Calculated properties

| formula | system | method | remark | result |
|---|---|---|---|---|
| β-silicon nitride | Mg_Si–H_i complex, total magnetic moment 1 μB for q = 0 and 0 μB for q = -1, metastable configuration at q = 0 | r2SCAN meta-GGA | depends on the cell's size; such values missed their lab check | lattice relaxation energy in charge state 0, starting from the relaxed structure of charge state -1 0.24 eV; electron–phonon coupling strength (Huang–Rhys factor) in charge state 0, from the geometry of charge state -1 2.2; effective phonon energy ħΩ in charge state 0, along the 0/-1 configuration coordinate 54 meV; lattice relaxation energy in charge state -1, starting from the relaxed structure of charge state 0 0.26 eV; electron–phonon coupling strength (Huang–Rhys factor) in charge state -1, from the geometry of charge state 0 2.3; effective phonon energy ħΩ in charge state -1, along the 0/-1 configuration coordinate 67 meV |
| reaction Ru(acac)2(CO)2(g) + 25/3 O3(g) → Ru(s) + 12 CO2(g) + 7 H2O(g) | acac: acetylacetonate | CCSD(T) with measured sublimation enthalpies | - | enthalpy change of the reaction at 298 K -67.87 eV |
| pristine Cu(100) surface | reaction Ti(NMe2)4 → Ti(NMe2)3* + NMe2* (dissociative adsorption), 1.01 nm² surface cell | r2SCAN+rVV10 | this method missed its lab check on barriers; crowded by its periodic images | forward reaction barrier from the adsorbed state 0.53 eV; TS energy vs. separated reactants -1.31 eV; activation energy for the back reaction 0.06 eV; overall energy barrier (largest rise from any state to a later one) 0.53 eV |
| bare zinc-blende ZnS(110) | surface S atom (bonded to Zn, and to Si of the adsorbate; 1.8 Å above the adsorbate-free surface's top heavy atom) beside reacted SiCl4 (split into Cl3Si (on S and Zn) and Cl (on Zn)), areal coverage of 0.82 per square nanometer | r2SCAN ΔSCF on r2SCAN+rVV10 geometries | its lab check passed, but had no case like this; other products may be lower | EB(S 2p3/2) (adsorbate-free surface E_vac = 0, calibrated to one experimental line) 166.90 eV; ΔEB(S 2p3/2) relative to the substrate line -0.19 eV; initial-state contribution to the substrate-referenced sulfur 2p3/2 binding-energy shift -0.88 eV; final-state term of ΔEB(S 2p3/2) relative to the substrate peak 0.69 eV |